DFT results

DFT (r2SCAN) predicts that ordered In1.5Al0.5O3 (P-6m2) (remark: doubtful) has a hole effective mass (harmonic mean over directions) of 4.940 m_0.
rMS-RPBEl predicts that Ga4BP5 (R3m) has a hole effective mass (harmonic mean over directions) of 0.241 m_0.
r²SCAN+D4 gives Ga6Te4SeS (Cm) a hole effective mass (harmonic mean over directions) of 0.502 m_0.
DFT (PBEsol) predicts that Sc2C3N6 (R32) has a hole effective mass (harmonic mean over directions) of 0.873 m_0, a VRH shear modulus G of 32.84 GPa, an E_VRH of 88.39 GPa, a C11 of 100.3 GPa, a C12 of 56.43 GPa and a C13 of 90.86 GPa.
DFT (PBEsol) gives PbTa2V2O11 (R-3m) a hole effective mass (harmonic mean over directions) of 1.837 m_0 and a median photon energy hν for optical transitions of 5.800 eV.
DFT (PBEsol) gives YGaN2 (P3_121) a hole effective mass (harmonic mean over directions) of 2.450 m_0.
DFT (PBEsol) gives Sr4SnO6 (R-3c) (remark: doubtful) a hole effective mass (harmonic mean over directions) of 1.192 m_0.
r²SCAN+D3(BJ) gives a sheet of Zr3Ti2S10 (C2/m) (1 layer) a hole effective mass (harmonic mean over directions) of 0.240 m_0.
rVV10 predicts that a free-standing 2D crystal of PbGeI4 (C2/m) (3 monolayers) (remark: doubtful) has a hole effective mass (harmonic mean over directions) of 1.769 m_0.
DFT (r2SCAN) predicts that CaCdPH (P6_3mc) has a hole effective mass (harmonic mean over directions) of 0.650 m_0.
BEEF-vdW gives SrGeF6 (R-3m) a hole effective mass (harmonic mean over directions) of 2.986 m_0.
r²SCAN+D3(BJ) predicts that Al2TeSe4 (I4/m) has a hole effective mass (harmonic mean over directions) of 0.922 m_0.